| Compound | Space group | Method | Result | lab value |
|---|---|---|---|---|
| vanadium tungsten carbide (V₂W₃C₅) | Amm2 | r2SCAN | density 11.90 g/cm3; avg. NN distance r_NN 2.156 angstrom; a-axis length 2.779 angstrom; cell length b 14.38 angstrom; cell parameter along the c axis 4.979 angstrom; average distance from the V site to its 6 nearest neighbors 2.149 angstrom | - |
| ordered AlAs₀.₄Sb₀.₆ | I-4m2 | r2SCAN | density 4.043 g/cm3; avg. NN distance r_NN 2.576 angstrom; a-axis length 4.233 angstrom; cell parameter along the c axis 29.80 angstrom; average distance from the Al site to its 4 nearest neighbors 2.590 angstrom | - |
| As₂Se₃ | Pnma | rVV10 | density 4.982 g/cm3; avg. NN distance r_NN 2.504 angstrom; a-axis length 12.15 angstrom; cell length b 3.818 angstrom; cell parameter along the c axis 11.12 angstrom; Se-site bond distance averaged over the first neighbor shell 2.578 angstrom | As2Se3 (amorphous): density = 4.62 g/cm³ (bulk glass) |
| Ba3Y | Pmm2 | PBEsol | density 4.452 g/cm3; avg. NN distance r_NN 3.950 angstrom; a-axis length 3.980 angstrom; cell length b 6.552 angstrom; cell parameter along the c axis 7.165 angstrom; average distance from the Y site to its 12 nearest neighbors 4.029 angstrom | - |